DFT results

Q: What does PBE+D3(BJ) give for Hf2Se6Zr in C2/m, No. 12?
A: The a-axis lattice constant is 13.75 angstrom, the lattice parameter b is 3.729 angstrom, the c-axis length is 8.850 angstrom, the volumetric mass density is 6.998 g/cc, the avg. NN distance rNN is 2.669 angstrom and the lattice parameter β (conventional cell) is 105.3 deg.

Task: estimate the PBE result for the Ge_Sb defect (next to 4 Bi, 2 Sb and 6 Yb) in BiSbYb in Amm2, No. 38 (1-in-12 replacement).
Answer: a-axis lattice constant 4.493 angstrom, lattice parameter b 4.576 angstrom, c-axis length 16.72 angstrom, mean distance between the dopant and its 12 nearest neighbours 3.444 angstrom and relative change in volume per atom -0.755 %

Task: estimate the PBE result for the K_Na defect in antifluorite Na2Se in Fm-3m, No. 225 (1-in-32 replacement).
Answer: a-axis lattice constant 6.876 angstrom, mean distance between the dopant and its 4 nearest neighbours 3.120 angstrom and relative change in volume per atom 1.447 %

Task: estimate the PBE result for P substituting for S (site 4 of 4) in Cd2Zn3S4Se in Cm (1 in 12).
Answer: a-axis lattice constant 6.912 angstrom, lattice parameter b 3.991 angstrom, c-axis length 16.89 angstrom, mean distance between the dopant and its 4 nearest neighbours 2.343 angstrom and relative change in volume per atom -0.003 %

Q: What does PBEsol give for the C_N defect in NSc3Te3 in P-62m, No. 189 (1-in-4 replacement)?
A: The a-axis lattice constant is 7.077 angstrom, the c-axis length is 3.801 angstrom, the mean distance between the dopant and its 3 nearest neighbours is 2.026 angstrom and the relative change in volume per atom is -0.224 %.

Q: What does r2SCAN give for GaLiO4Si in C2/m, No. 12?
A: The a-axis lattice constant is 9.816 angstrom, the lattice parameter b is 5.644 angstrom and the c-axis length is 4.754 angstrom.

As measured, PtSe2 (P-3m1) has a = 3.728, c = 5.081 Å (Cd(OH)2 type, 293 K, X-ray powder diffraction).
Q: What does r2SCAN+D3(BJ) give for 1T-PtSe2 in P-3m1, No. 164?
A: The a-axis lattice constant is 3.733 angstrom.

Task: estimate the PBEsol result for P substituting for C in ZrTi2C in P63/mmc (25% P).
Answer: a-axis lattice constant 3.085 angstrom, c-axis length 15.30 angstrom, mean distance between the dopant and its 6 nearest neighbours 2.386 angstrom and relative change in volume per atom 4.072 %

Task: estimate the PBEsol result for the C_B defect in anti-NiAs-type BRh (1-in-16 replacement).
Answer: a-axis lattice constant 3.357 angstrom, c-axis length 4.080 angstrom, mean distance between the dopant and its 8 nearest neighbours 2.148 angstrom and relative change in volume per atom -0.060 %

Task: estimate the PBEsol result for the Ni_Fe defect (4-fold site) in Fe3O4 in Fd-3m, No. 227 (1-in-12 replacement) (remark: not the ground state).
Answer: a-axis lattice constant 8.050 angstrom, mean distance between the dopant and its 4 nearest neighbours 1.911 angstrom and relative change in volume per atom -0.477 %

Task: estimate the rev-vdW-DF2 result for STaTe in P-6m2, No. 187.
Answer: a-axis lattice constant 3.419 angstrom and c-axis length 13.31 angstrom

Q: What does PBEsol give for CoNi3Si8 in Pmmm, No. 47?
A: The a-axis lattice constant is 3.787 angstrom, the lattice parameter b is 5.355 angstrom and the c-axis length is 7.570 angstrom.